Formula & Space group & System & Method & Remark & Effective mass of electrons [m0] & observed \\
\hline
GeNO2Sc & Imma & - & DFT-PBEsol & - & 0.93 & - \\
Al2InPSb2 & Cm & - & DFT-PBEsol & doubtful & 0.10 & - \\
cubic CsF3Pb & Pm-3m & - & DFT (LDA) & - & 0.36 & - \\
Si2H2Cl4 & P21/c & +1.5% uniaxial strain along [001], other dimensions held & hybrid DFT (HSE06) & doubtful & 1.68 & - \\
GaHf2O6Rb & P4/mmm & (110) plane strained biaxially by +3% & DFT (r2SCAN) & - & 0.47 & - \\
AlO7ScZn4 & P63/mmc & - & mBJ & - & 0.43 & - \\
C16H16N2Se4 & P-1 & - & DFT (r2SCAN) & - & 2.13 & - \\
AlGaS2 & P-6m2 & - & SCAN+rVV10 & - & 0.66 & - \\
Ga2Se2Te & I41md & +1% (100) biaxial strain, out-of-plane dimension fixed & DFT (r2SCAN) & doubtful & 0.42 & - \\
CSe2 & Pbcn & - & vdW-DF2 & doubtful & 1.43 & - \\
MgPb4SSe4 & I4/m & at 6 GPa & AM05 & - & 0.19 & - \\
C6H18BGaO & P21/c & - & r²SCAN+D3(BJ) & doubtful: the cell isn't fully relaxed & 0.87 & - \\
TlMgBiI6 & P312 & - & TASK & - & 0.71 & - \\
C3H8ClNO4 & P21/c & - & rVV10 & - & 1.39 & - \\
InS & Pnnm & - & DFT-PBEsol & - & 0.24 & electron mass = 0.4 m_e (orthorhombic) \\
CdPb5SeTe5 & P3m1 & (0001) plane strained biaxially by -0.8% & DFT-PBEsol & - & 0.16 & - \\
Ge2HgMgP4 & I-4 & - & MS-PBEl & - & 0.12 & - \\
C2H6Cl5SeTa & Cmc21 & (001) plane strained biaxially by -1% & r²SCAN+D3(BJ) & doubtful & 4.69 & - \\
Mg3PbSeTe3 & Pmm2 & - & DFT (r2SCAN) & - & 0.48 & - \\
CS2 & Cmce & at 1 GPa & DFT (LDA) & - & 0.52 & - \\
C7H4Cl2O & P21 & (001) plane strained biaxially by +1.5% & HSE06+D3 & - & 3.64 & - \\
Ba2PbSrTe4 & P2/m & - & N12 & doubtful & 0.40 & - \\
FSiSr & R-3m & - & MS2 & - & 0.31 & - \\
K5AgO2Se & P4/mmm & on the lattice of K5AgO2Po & hybrid DFT (HSE06) & - & 0.53 & - \\
O2Ti(B) & - & uniaxial [100] strain of -1% & DFT-PBEsol & - & 1.98 & unstrained TiO2 (anatase, I41/amd): electron mass = 1 m_e (smallest effective mass, slightly oxygen-deficient) \\
MgPb3Se3Te & Pmm2 & - & DFT (r2SCAN) & doubtful & 0.15 & - \\
GeHfO4 & Pc & in the unit cell of HfZrO4 & DFT-PBEsol & - & 0.45 & - \\
β-acetonitrile (C2H3N) & Cmc21 & at 1 GPa & HSE06+D3 & - & 1.11 & - \\
Ba2CdS3 & P-3m1 & - & hybrid DFT (HSE06) & - & 0.29 & - \\
Al4As3InP2 & I-4m2 & - & DFT (r2SCAN) & doubtful & 0.40 & - \\
Ge2O3Zn & P21/m & - & hybrid DFT (HSE06) & doubtful & 1.82 & - \\
Br5ClCs2Hf & I4mm & - & DFT-PBEsol & doubtful & 1.37 & - \\